pristine Cu(111), pinacolborane adsorbed, simulation cell cross-section 0.88 nm² / optB88-vdW//r2SCAN+rVV10 (remark: not checked against measurements) / molecular adsorption energy (negative if bound): -0.61 eV
β-Si3N4(0001) with 6.0 NH2 and 6.0 NH per nm², band of the bend of NH bonded to two Si (one mode per cell) at the reacting site after the step N-H* + SiMe3Cl → N-SiMe3* + HCl, 1.5 nm² cell / rev-vdW-DF2 (remark: not checked against measurements; the product may have lower forms) / infrared intensity (per cell, field normal to the surface): 58 km/mol
low-density amorphous InGaZnO4 (4.75 g/cm³), Ga atom (bonded to 4 O; 3.76 Å from the defect) at an O vacancy holding two H (charge +2; as one H on metal and a hydroxyl; the missing O was bonded to 1 In and 3 Zn; nearest metals Zn at 1.9 Å, In at 1.9 Å, Zn at 2.0 Å, Zn at 3.1 Å and Zn at 3.2 Å) / HSE06 on r2SCAN geometries (remark: such values missed their lab check; a learned potential made the glass) / quadrupole coupling C_Q of ⁷¹Ga: -8.0 MHz
decomposition of surface-bound CHOH to surface-bound HCO and hydrogen adatom on Mo(321) / RPBE//rev-vdW-DF2 (remark: not checked against measurements) / reaction energy (each species adsorbed separately): -1.53 eV